DFT results

DFT (PBEsol) predicts that the band of the Si-O stretch of OH bonded to Si (mixed with the bend of OH bonded to Si; motion of the slab's own bonds; the lower in wavenumber of 2 such; 3 modes per cell) at the reacting site before the step O-HfCl3* + glycol → O-HfCl2(OCH2CH2OH)* + HCl (earlier: HfCl4 binds at O-H and loses Cl as HCl) on α-cristobalite SiO$_{2}$(101) with a single-silanol density of 4.9 nm⁻² (1.6 nm² cell) (remark: not checked against measurements) has an infrared band strength per cell for out-of-plane polarisation of 170 km/mol.